Computed values

BaAgO2 (Cmmm); MACE-MPA-0 (machine-learned potential); E$_{form}$: -1.4 eV per atom